Computed values

A random alloy of YTi0.5Al0.5O3 [Pnma] was studied in r2SCAN+U, where its enthalpy of mixing equals 17.2 meV per atom, its enthalpic interaction parameter equals 0.345 eV per shared site, its spin magnetisation per atom equals 0.10 μB per atom, its density ρ equals 5.29 g/cm^3 and its relative excess volume V^E/V_Vegard equals 0.5 %.